First-principles data

When As substituting for Si at the Σ13 (510)[001] symmetric tilt grain boundary in diamond-cubic Si (charge +1, one solute atom per 1.51 nm²) is calculated with HSE06 (remark: not checked against measurements; no finite-size charge correction), the segregation energy at the most stable site, relative to a substitutional site in bulk Si (negative = favorable segregation) is -0.18 eV.